Ba2HfO4 in I4/mmm, (001) surface, 20.4 Å film | MS2 | ionization potential: 3.71 eV
TiPdSi$_{2}$ in Pmc2$_{1}$, (010) surface plane, 4.8 Å film | DFT-PBEsol | ionization potential: 4.76 eV
lutetium fluoride (LuF$_{3}$) in P$\bar{3}$c1, (0001) surface plane, 10.3 Å film | DFT-PBE | ionization potential: 8.81 eV
SiSn in R-3m, (0001) surface, 20.6 Å film, hydrogen-capped | PBE+D3 | ionization potential: 4.39 eV